First-principles data

Task: estimate the PBEsol ΔSCF on r2SCAN+rVV10 geometries result for a Ru atom (bonded to 6 C, and to 2 Ru and 2 Al of the surface) of intact adsorbed RuCp2 on bare RuAl(110) (coverage 1.00 per nm²) (remark: its lab check passed, but had no case like this; partly dissociated, with a bond stretched by over 18%; at best metastable, as a reacted form is lower; less sure for a transition metal in a compound).
Answer: core-level Ru 3d5/2 binding-energy shift (relative to the substrate's own line) 0.96 eV

Q: What does r2SCAN ΔSCF on r2SCAN+rVV10 geometries give for a Ru atom (bonded to 7 C) of intact adsorbed tricarbonyl(1,3-cyclohexadiene)ruthenium on hydroxylated m-ZrO2(-111) at a bridging OH coverage of 4.5 nm⁻² (θ = 0.75 nm⁻²) (remark: not checked against measurements; less sure for a transition metal in a compound)?
A: The core-level Ru 3d5/2 binding-energy shift (relative to Ru bonded to 7 C in gaseous Ru(chd)(CO)3) is -0.45 eV, the initial-state part of the Ru 3d5/2 shift (relative to Ru bonded to 7 C in gaseous Ru(chd)(CO)3) is 0.50 eV and the final-state (screening) part of the Ru 3d5/2 shift (relative to Ru bonded to 7 C in gaseous Ru(chd)(CO)3) is -0.95 eV.

Task: estimate the HSE06 ΔSCF on r2SCAN+rVV10 geometries result for a Ru atom (bonded to H and 6 C, and to 2 Si and Ge of the surface) of intact adsorbed Ru(EtCp)2 on buckled-dimer Si0.5Ge0.5(100)p(2×2) surface without adsorbates (θ = 0.82 nm⁻²) (remark: not checked against measurements; one random arrangement of the alloy; partly dissociated, with a bond stretched by over 18%; less sure for a transition metal in a compound).
Answer: core-level Ru 3d5/2 binding-energy shift (relative to Ru bonded to 10 C in gaseous Ru(EtCp)2) -0.15 eV

Q: What does PBEsol ΔSCF on r2SCAN+rVV10 geometries give for a Ru atom (bonded to 9 C, and to Al of the surface) of intact adsorbed Ru(EtCp)2 on clean AlN(10-10) surface (θ = 0.59 nm⁻²) (remark: not checked against measurements; partly dissociated, with a bond stretched by over 18%; less sure for a transition metal in a compound)?
A: The core-level Ru 3d5/2 binding-energy shift (relative to Ru bonded to 10 C in gaseous Ru(EtCp)2) is -0.47 eV.